{"formula": "gaseous ZnMe(hmds)", "case": "name: (bis(trimethylsilyl)amido)(methyl)zinc", "xc": "G0W0@ωB97X-D3(BJ)//ωB97X-D3(BJ)", "remark": "not checked against measurements", "electron binding energy of occupied level 8, numbered downward from the highest with degenerate levels taken together [eV]": 13.5, "electron binding energy of occupied level 9, numbered downward from the highest with degenerate levels taken together [eV]": 13.6, "electron binding energy of occupied level 10, numbered downward from the highest with degenerate levels taken together [eV]": 13.8, "electron binding energy of occupied level 11, numbered downward from the highest with degenerate levels taken together [eV]": 14.0, "electron binding energy of occupied level 12, numbered downward from the highest with degenerate levels taken together [eV]": 14.2, "electron binding energy of occupied level 13, numbered downward from the highest with degenerate levels taken together [eV]": 14.5}
{"formula": "amorphous Y2Si2O7", "case": "reaction Si-O + NH3 → Si-NH2 + H-O of one molecule with one Si-O bond, mean over 3 typical bonds", "xc": "r²SCAN on r²SCAN+rVV10 geometries", "remark": "barely checked against measurements; a learned potential made the glass; probably about 0.2 eV too low, to judge by coupled cluster on molecules; the search is unsure in glasses with a metal; at some sites a higher saddle may lie on the way; at some sites it includes a lasting rearrangement of the glass; at some sites the H passes by way of another atom", "TS energy (relative to the isolated molecule and bare glass) [eV]": 2.80}